With TASK on r2SCAN geometries, we obtain for Si-doped MgZnO2 (Pmc2₁) with 3.12% of the Mg sites replaced by Si (6.6×10²⁰ cm⁻³) (non-SOC calculation, ordered alloy host at its undoped r2SCAN lattice constants, periodic neutral impurity array) (remark: the same calculation in HSE06 missed its lab check) an optical mass for E ∥ a in the rigid-band model of the undoped crystal at matched electron density of 0.502 m0, a m*_opt along b (rigid-band model of the undoped host at the same electron density) of 0.531 m0 and a rigid-band optical mass m*_opt along c of the undoped crystal at matched electron density of 0.513 m0.

With HSE06 on r2SCAN geometries, we obtain for MgZnO2, Pmc2₁ phase, with 12.5% of Mg replaced by Si (2.6 × 10^21 cm^-3) (non-SOC calculation, ordered alloy host at its undoped r2SCAN lattice constants, periodic neutral impurity array) (remark: this method missed its lab check) an optical mass for E ∥ a in the rigid-band model of the undoped crystal at matched electron density of 0.700 m0, a m*_opt along b (rigid-band model of the undoped host at the same electron density) of 0.746 m0 and a rigid-band optical mass m*_opt along c of the undoped crystal at matched electron density of 0.678 m0.

With HSE06 on r2SCAN geometries, we obtain for MgZnO2, Pmc2₁ phase, with 6.25% of Mg replaced by Nb (1.3 × 10^21 cm^-3) (non-SOC calculation, ordered alloy host at its undoped r2SCAN lattice constants, periodic neutral impurity array) (remark: this method missed its lab check) an optical mass for E ∥ a in the rigid-band model of the undoped crystal at matched electron density of 0.480 m0, a m*_opt along b (rigid-band model of the undoped host at the same electron density) of 0.496 m0 and a rigid-band optical mass m*_opt along c of the undoped crystal at matched electron density of 0.488 m0.

Calculations on Ga-doped MgZnO2 (Pmc2₁) with 3.12% of the Zn sites replaced by Ga (6.6×10²⁰ cm⁻³) (non-SOC calculation, ordered alloy host at its undoped r2SCAN lattice constants, periodic neutral impurity array) with LAK on r2SCAN geometries (remark: the same calculation in HSE06 missed its lab check) yield an optical mass for E ∥ a in the rigid-band model of the undoped crystal at matched electron density of 0.432 m0, a m*_opt along b (rigid-band model of the undoped host at the same electron density) of 0.449 m0 and a rigid-band optical mass m*_opt along c of the undoped crystal at matched electron density of 0.442 m0.